orthorhombic WAs$_{2}$ (010) surface in Cmc2$_{1}$, d$_{slab}$ = 11.7 Å by HSE (remark: doubtful: it includes the strain energy of another functional's geometry) -> surface energy per unit area 1.22 J/m²
orthorhombic Nb$_{2}$Pt$_{3}$ (001) surface in Immm, d$_{slab}$ = 7.1 Å by PET-MAD-S 1.6 (machine-learned potential) -> surface energy per unit area 2.34 J/m²
MgLa3Al2 in P4/mmm, (110) surface, 10.6 Å film by PET-MAD-S 1.6 (machine-learned potential) -> surface energy per unit area 0.85 J/m²
tetragonal Ca$_{6}$ZnGa (100) surface in I4/mmm, d$_{slab}$ = 13.1 Å by HSE (remark: doubtful: it includes the strain energy of another functional's geometry) -> surface energy per unit area 0.56 J/m²
Sc4CNO2 in I4/mmm, (100) surface, 11.2 Å film by GGA-PBEsol -> surface energy per unit area 1.21 J/m²
hexagonal TaFeGe (11$\bar{2}$0) surface in P6$_{3}$mc, d$_{slab}$ = 4.1 Å by HSEsol (remark: doubtful: it includes the strain energy of another functional's geometry) -> surface energy per unit area 1.61 J/m²
tetragonal Pd$_{2}$GeSi (110) surface in P4mm, d$_{slab}$ = 14.5 Å by OFR2 (remark: doubtful: it includes the strain energy of another functional's geometry) -> surface energy per unit area 0.82 J/m²
Y2Sb in I4/mmm, (100) surface, 8.7 Å film by GGA-PBEsol -> surface energy per unit area 1.08 J/m²
MgZr2Ti in P4/mmm, (110) surface, 6.4 Å film by SOGGA (remark: doubtful: it includes the strain energy of another functional's geometry) -> surface energy per unit area 1.71 J/m²
tetragonal Mo$_{5}$Al$_{3}$ (001) surface in I4/mcm, d$_{slab}$ = 8.8 Å by r²SCAN -> surface energy per unit area 2.42 J/m²
thortveitite-type Sc$_{2}$Ge$_{2}$O$_{7}$ (110) surface, d$_{slab}$ = 15.4 Å by GGA-PBEsol -> surface energy per unit area 0.93 J/m²
orthorhombic BaCaSn (010) surface in Pnma, d$_{slab}$ = 10.5 Å by r²SCAN -> surface energy per unit area 0.67 J/m²
MnFe2Pt2Ni in P4/mmm, (110) surface, 7.6 Å film by GGA-PBEsol (remark: not the ground state) -> surface energy per unit area 2.30 J/m²
RuZn3 in I4/mmm, (100) surface, 5.6 Å film by GGA-PBEsol -> surface energy per unit area 1.94 J/m²
hexagonal MoRu$_{7}$ (11$\bar{2}$0) surface in P$\bar{6}$m2, d$_{slab}$ = 6.8 Å by HSE (remark: doubtful: it includes the strain energy of another functional's geometry) -> surface energy per unit area 3.53 J/m²
tetragonal HfNb$_{2}$N (100) surface in P4/nmm, d$_{slab}$ = 9.7 Å by GGA-PBEsol -> surface energy per unit area 2.56 J/m²
monoclinic Zr$_{4}$BTe$_{4}$ (010) surface in C2/m, d$_{slab}$ = 3.7 Å by HSE (remark: doubtful: it includes the strain energy of another functional's geometry) -> surface energy per unit area 0.91 J/m²
hexagonal Sc$_{3}$RuRh$_{2}$Ga$_{3}$ (10$\bar{1}$0) surface in P$\bar{6}$2m, d$_{slab}$ = 6.3 Å by r2SCAN+SOC (remark: doubtful: it includes the strain energy of another functional's geometry) -> surface energy per unit area 1.77 J/m²
CuK₄RbSb₂ in R3̄m, (112̄0) surface, 11.8 Å thick film by LDA (remark: doubtful: it includes the strain energy of another functional's geometry) -> surface energy per unit area 0.41 J/m²
tetragonal CoPdSi (100) surface in P4/nmm, d$_{slab}$ = 10.5 Å by r2SCAN+rVV10 (remark: doubtful: it includes the strain energy of another functional's geometry) -> surface energy per unit area 2.23 J/m²
orthorhombic CoPd$_{2}$ (001) surface in Immm, d$_{slab}$ = 8.1 Å by r²SCAN -> surface energy per unit area 1.74 J/m²
BiAlPt₂Zr₂ in I4̄2d, (110) surface, 8.9 Å thick film by optB88-vdW (remark: doubtful: it includes the strain energy of another functional's geometry) -> surface energy per unit area 1.77 J/m²
Sc2S in P63/mmc, (10-10) surface, 5.9 Å film by PET-OMat-S (machine-learned potential) -> surface energy per unit area 0.98 J/m²
hcp Al (10$\bar{1}$1) surface in P6$_{3}$/mmc, d$_{slab}$ = 10.9 Å by r2SCAN+D3(BJ)-ATM -> surface energy per unit area 1.16 J/m²; vs observed: Al (Fm-3m): mean surface energy 0.98 J/m² (crystal-vapor)